{"compound": "gas-phase reaction SiMe3Cl + H2O → SiMe2Cl(OH) + CH4", "method": "r2SCAN-D4//PBE0-D3(BJ)", "remark": "not checked against measurements; the barrier from the reactants' complex may be much higher", "enthalpy of activation, ΔH‡, at T = 298 K for a single step, with separated reactants as the zero of enthalpy [kJ mol⁻¹]": 166.4}
{"compound": "bond cleavage in gaseous BeF2⁻ yielding BeF⁻ and a neutral F atom", "method": "ωB97M-V//ωB97X-D3(BJ)", "remark": "not checked against measurements; the ion is at best metastable", "D(0 K) [eV]": 5.97}
{"compound": "tBuCOOH adsorbed on TiN(111), with a full layer of O in the places of the next N", "system": "1.08 intact molecules per nm²", "method": "r2SCAN+rVV10", "remark": "an idealized termination; at best metastable, as a reacted form is lower in r2SCAN+rVV10; a bond of the surface opens", "q_ads (Bader, net) [e]": 0.10, "change in work function on adsorption (ΔΦ) [eV]": -2.22}
{"compound": "SiI4/Cu(111), clean surface", "system": "coverage 1.14 per nm², reacted: split into SiI (on Cu) and 3 × I (on Cu), 3 I-Si bonds opened", "method": "vdW-DF2", "remark": "the same calculation in r2SCAN+rVV10 missed its lab check", "adsorption energy with surface reaction, referenced to the gas-phase molecule (exothermic negative) [eV]": -2.37}
{"compound": "structurally rearranged amorphous Si3N4 surface bearing NH2 and NH groups", "system": "recoil ejection of H from the surface, PKA: outermost H with 1 H–N bond to the surface, direction: outward normal, cell: 1.16 nm², temperature: 0 K", "method": "r²SCAN", "remark": "a learned potential made the glass", "bond length d_H–N to the substrate before the impulse [Å]": 1.01, "net atomic charge from Bader analysis of the H atom about to be kicked [e]": 0.44, "mean Bader charge ⟨q_N⟩ of its bonding partners before the recoil [e]": -1.63}
{"compound": "wurtzite AlN", "space_group": "P63mc", "system": "chromium substituting for aluminum", "method": "r2SCAN with HSE06 band edges", "remark": "less sure for a partly filled d or f shell; a charge may not be stable; an unsure finite-size correction; the host's gap may be too narrow; this method missed its lab check", "(+3/+2) CTL above the VBM [eV]": 0.18, "(+3/+2) CTL below the CBM [eV]": 5.41}
{"compound": "the reaction Ti(N(CH3)2)2Cl2(g) + 4 Al(CH3)2Cl(g) + 3/2 H2(g) → TiAl(s) + 3 Al(CH3)Cl2(g) + 2 CH3NCH2(g) + 5 CH4(g)", "method": "RPBE//rev-vdW-DF2", "remark": "this method missed its lab check, putting depositions too far uphill", "electronic contribution to the reaction energy [eV]": -0.47, "ΔG at 200 °C with each gas at 1 bar [eV]": -2.13, "ΔG at 300 °C with each gas at 1 bar [eV]": -2.48, "ΔG at 400 °C with each gas at 1 bar [eV]": -2.82}
{"compound": "3C polytype of SiC (F-43m) in which indium substitutes for 1.56% of the carbon atoms (7.6×10²⁰ dopants per cm³)", "system": "periodic dopants in charge state q = 0, undoped lattice parameters from r2SCAN, w/o SOC", "method": "r²SCAN", "remark": "not checked against measurements", "doping-induced shift of the lowest level of the split conduction band edge (minority spin) [eV]": -0.131, "spectral wt. (lowest CB-edge sublevel, minority spin) [%]": 31, "ΔE_CBM (doped − undoped, 2nd-lowest sublevel, minority spin) [eV]": 0.082, "minority-spin spectral weight of the second-lowest level of the split conduction band edge [%]": 65}